According to RPBE//rev-vdW-DF2, the splitting of surface-bound N2O into surface-bound NO and N on the rhodium (111) surface already carrying 1.9 ethylcyclopentadienyl ligands per square nanometer (slab cell with a surface area of 1.57 nm²) (remark: the clean surface's cell may differ in width) has an energy of the transition state less that on the clean surface, both relative to the gas of -0.15 eV.

At the optB88-vdW//rev-vdW-DF2 level, the reaction Ir(C2H4)2(Cp)* → Ir(C2H4)2* + (Cp)* on Ir(111) precovered with 5.6 CO per nm² (slab cell with a surface area of 1.61 nm²) (remark: the same calculation in rev-vdW-DF2 missed its lab check on clean surfaces' barriers; the clean surface's value is doubtful; DFT didn't follow the whole path) shows an energy of the transition state less that on the clean surface, both relative to the gas of 0.24 eV.

At the optB88-vdW//rev-vdW-DF2 level, CH3CH2OH* dissociation to CH3CHOH* + H* on CH2CHCHCH2/Ru(0001) with 2.0 CH2CHCHCH2 species/nm² (slab cell with a surface area of 1.02 nm²) (remark: the same calculation in rev-vdW-DF2 missed its lab check on clean surfaces' barriers; it binds differently on the clean surface) shows an energy of the transition state less that on the clean surface, both relative to the gas of 0.23 eV.

According to rev-vdW-DF2, the reaction CH3CH2OH* → CH3CHOH* + H* on Mo(110) precovered with 4.5 N(CH3)2 per nm² (1.12 nm² cell) (remark: this method missed its lab check on clean surfaces' barriers; the layer rearranges into a higher form than its reference, and a lower one may exist; it binds differently on the clean surface) has an energy of the transition state less that on the clean surface, both relative to the gas of 0.72 eV.